Simulation summary

Sb2S3, sheet, -1.6% uniaxial strain along a shortest lattice vector
functional: HSE06@PBE
calculated smallest direct gap: 2.226 eV

Ca2BiScS5 (Cmc21), at 6 GPa
functional: PBE0-1/3
calculated smallest direct gap: 4.047 eV

AgNaO2 (Cmcm, no. 63)
functional: GW (G₀W₀@HSE06)
calculated smallest direct gap: 3.371 eV

GeAs2Te4 (R-3m), +1% biaxial strain in the (0001) plane, other dimensions held
functional: HLE17
calculated smallest direct gap: 0.516 eV